Computed values

When Bi1 Sc1 Te3 (P2<sub>1</sub>/m) is calculated with r2SCAN+rVV10, the density is 6.42 g/cm³, the energy above competing phases is 26 meV/atom and the cohesive energy is 3.68 eV/atom.
When As4 Ge3 Mg1 Ni1 (P-1) is calculated with r2SCAN+rVV10, the density is 5.29 g/cm³, the energy above competing phases is 73 meV/atom, the cohesive energy is 3.65 eV/atom and the states at Fermi level is 0.15 per eV per atom.
When In2HfGeTe6 (P3) is calculated with DFT-r2SCAN, the density is 6.07 g/cm³, the energy above competing phases is 23 meV/atom and the cohesive energy is 3.39 eV/atom.
When HfMoRu (P2/m) is calculated with DFT-r2SCAN, the density is 12.63 g/cm³, the energy above competing phases is 151 meV/atom, the cohesive energy is 6.52 eV/atom and the states at Fermi level is 0.30 per eV per atom.